{"compound": "zinc on the hafnium site near the interface of a-HfO2 on a-InGa3Zn2O8", "system": "0.9 Å into the amorphous HfO2 from interface 2, at a site bonded to 6 O", "method": "r²SCAN", "remark": "one site in one model; one charge is only metastable; the glass itself may hold the carrier; includes a wider rearrangement of the stack; involves a charge at which the stack's own anions bond to each other; not converged with the cell's size; the same calculation in HSE06 missed its lab check", "E(+2/0) − E_V, with E_V of amorphous InGa3Zn2O8 [eV]": -0.27, "E(+1/0) − E_V, with E_V of amorphous InGa3Zn2O8 [eV]": -0.62}